DFT results

Crystal; Symmetry; Functional; Remark; Formation energy per atom [eV atom⁻¹]
Ge4SnSiN8; Pm; optB88-vdW; doubtful: it includes the strain energy of another functional's geometry; -0.2